Computed values

orthorhombic Rb2Ni2PtS4 [Fmmm, orthorhombic] | r2SCAN meta-GGA | electron effective mass m_e* along the a direction 1.4 m₀ | electron effective mass along the c axis 1.9 m₀ | electron effective mass m_e* along the b direction 2.0 m₀
trigonal Sc2ZnGa3 [P3m1, trigonal] | r2SCAN meta-GGA | elastic stiffness constant C11 189 GPa | elastic stiffness constant C12 58.1 GPa | elastic stiffness constant C13 47.0 GPa | elastic stiffness constant C33 143 GPa | elastic stiffness constant C44 80.4 GPa | elastic stiffness constant C14 2.5 GPa
orthorhombic Au3GaBi2 [Imm2, orthorhombic] | r2SCAN meta-GGA | elastic stiffness constant C44 10.7 GPa | elastic stiffness constant C55 34.2 GPa | elastic stiffness constant C66 16.2 GPa
monoclinic C8H17N3O4 [P2_1, monoclinic] | r2SCAN+rVV10 | calculated smallest direct band-gap energy E_g,dir 5.01 eV
Ba3SrCa2Mo2O12 [P-4m2] | GW (G0W0 from r2SCAN) | Z_VBM 0.74 | quasiparticle renormalization factor Z at the CBM 0.79 | calculated band gap in the presence of spin-orbit coupling 3.87 eV
tetragonal RuRh2Ga4 [I4/mmm, tetragonal] | r2SCAN meta-GGA | ruthenium electric field gradient (V_zz) -2.88 ×10²¹ V/m² | (V_xx − V_yy)/V_zz at the Ru site 0.00 | Ru quadrupolar coupling constant C_Q (absolute value) 32.1 MHz | position of the highest-frequency peak in the ruthenium NQR spectrum 9.62 MHz | rhodium electric field gradient (V_zz) -3.89 ×10²¹ V/m² | (V_xx − V_yy)/V_zz at the Rh site 0.36
rhombohedral Hf2Mn3Ge [R-3m, rhombohedral] | r2SCAN meta-GGA | resistivity × MFP, worst axis 16.2 ×10⁻¹⁶ Ω m² | spin polarisation of the current 24 %
tetragonal TiVMn2 [P4/mmm, tetragonal] | r2SCAN meta-GGA | L* 75 | a* 2 | CIELAB b* 2 | CIELAB chroma C* 3
monoclinic Y6Pt2N [P2_1/c, monoclinic] | r2SCAN meta-GGA | DOS at the Fermi level 1.00 per eV per atom
orthorhombic TiNiP2 [Pnma, orthorhombic] | r2SCAN meta-GGA | shear modulus G 95.0 GPa | Young's modulus 237 GPa | Poisson ratio (ν) 0.24 | volumetric mass density 5.29 g/cm³ | bulk modulus B 153 GPa | universal elastic anisotropy (A_U) 0.24
Ag5Te3 [I4/mcm] | HSE06 hybrid DFT | calculated band-gap energy 0.00 eV
orthorhombic AgHgBr3 [Cmc2_1, orthorhombic] | r2SCAN+rVV10 | dE_g/dP -126 meV/GPa | calculated volume deformation potential of the band gap a_V 2.34 eV | calculated V(∂E_g^dir/∂V) 2.34 eV | bulk modulus B 18.6 GPa
TiMnRhSn [F-43m] | r2SCAN meta-GGA | net magnetization 0.00 Bohr magnetons per atom
LiRaYS3 [Cmcm] | HSE06 hybrid DFT | calculated band-gap energy 2.86 eV
tetragonal zinc metaarsenite (ZnAs2O4) [P4_2/mbc, tetragonal] | r2SCAN shifted to the HSE06 gap | real part of the refractive index at 589 nm with the electric field perpendicular to c 1.96 | refractive index n_c at 589 nm 2.07; vs expt.: ZnAs2O4 (leiteite, P21/c): refractive index = 1.88 (single crystal, at 589 nm, middle principal value), refractive index = 1.87 (single crystal, at 589 nm, least principal value)
monoclinic Rb2SrPaSe4 [P2/m, monoclinic] | r2SCAN+rVV10 | electron effective mass m_e* along the b direction 2.8 m₀ | electron effective mass m* along a direction tilted 15° from the reciprocal axis a* 21 m₀
monoclinic selenium monosulfide (SeS) [C2, monoclinic] | r2SCAN+rVV10 | Se 4p electron count per atom (filled states) 4.0 | centroid of the occupied Se 4p PDOS (E_VBM = 0) -2.89 eV | S 3p electron count per atom (filled states) 4.1 | centroid of the occupied S 3p PDOS (E_VBM = 0) -3.50 eV
BaZn2(SeO3)2Cl2 [R-3m] | r2SCAN meta-GGA | ab-plane effective electron mass 1.5 m₀ | electron effective mass along the c axis 2.1 m₀
hexagonal Y3IrPd2In3 [P-62m, hexagonal] | r2SCAN meta-GGA | plasma energy 3.82 eV | RMS Fermi velocity 4.15 ×10⁵ m/s | figure of merit ρ_0λ 15.5 ×10⁻¹⁶ Ω m² | ħω_p,min 3.58 eV | highest plasma frequency ω_p in any direction 4.26 eV | product of bulk resistivity and mean free path (ρ_0λ) along the optimal axis 11.7 ×10⁻¹⁶ Ω m²
tetragonal HfFeRh4Zn2 [P4/mmm, tetragonal] | r2SCAN with spin–orbit coupling | magnetocrystalline anisotropy constant -0.53 MJ/m³ | magnetocrystalline energy -0.38 meV per magnetic atom | spin contribution to the magnetization 0.45 T
orthorhombic Sr2YAlCr2O7 [Ima2, orthorhombic] | r2SCAN+U | average volume per atom 13.1 Å³/atom
La2NTeF [I-4m2] | r2SCAN meta-GGA | ab-plane hole mass 0.95 m₀ | effective mass of holes in the c direction 10 m₀
monoclinic Cs3Ag2PuCl8 [C2/m, monoclinic] | r2SCAN+rVV10 | Pu local moment 4.68 μ_B
orthorhombic MgCdSe2 [Pmc2_1, orthorhombic] | r2SCAN+rVV10 | magnesium electric field gradient (V_zz) 0.131 ×10²¹ V/m² | (V_xx − V_yy)/V_zz at the Mg site 0.84 | Mg quadrupolar coupling constant C_Q (absolute value) 0.630 MHz | position of the highest-frequency peak in the magnesium NQR spectrum 0.171 MHz | cadmium electric field gradient (V_zz) -0.78 ×10²¹ V/m² | (V_xx − V_yy)/V_zz at the Cd site 0.12
monoclinic C14H19NO [Pc, monoclinic] | r2SCAN+rVV10 | oxygen electric field gradient (V_zz) 15.8 ×10²¹ V/m² | (V_xx − V_yy)/V_zz at the O site 1 | O quadrupolar coupling constant C_Q (absolute value) 9.77 MHz | position of the highest-frequency peak in the oxygen NQR spectrum 2.58 MHz | nitrogen electric field gradient (V_zz) -8.97 ×10²¹ V/m² | (V_xx − V_yy)/V_zz at the N site 0.30
La3Co3Bi [P21/m] | r2SCAN meta-GGA | average volume per atom 25.6 Å³/atom
orthorhombic YPtAu2 [Cmcm, orthorhombic] | r2SCAN meta-GGA | reflectivity at 450 nm 55 % | reflectivity at 550 nm 54 % | reflectivity at 633 nm 53 % | reflectivity at 650 nm 53 %
tetragonal Nb14MoRh [P4/mmm, tetragonal] | r2SCAN meta-GGA | DOS at the Fermi level 0.97 per eV per atom
orthorhombic Mg2Zn3 [Fdd2, orthorhombic] | r2SCAN meta-GGA | average Bader charge of Mg 1.51 e | average Bader charge of Zn -1.01 e
cubic FrTlF3 [Fm-3m, cubic] | r2SCAN meta-GGA | francium electric field gradient (V_zz) 0.00 ×10²¹ V/m² | fluorine electric field gradient (V_zz) 9.60 ×10²¹ V/m² | (V_xx − V_yy)/V_zz at the F site 0.00
trigonal ScHf3C2Se2 [P3m1, trigonal] | r2SCAN meta-GGA | L* 69 | a* 4 | CIELAB b* 5 | CIELAB chroma C* 6
triclinic C12H10Cl2N6O8 [P-1, triclinic] | r2SCAN with spin–orbit coupling | r2SCAN band gap with spin-orbit coupling 1.69 eV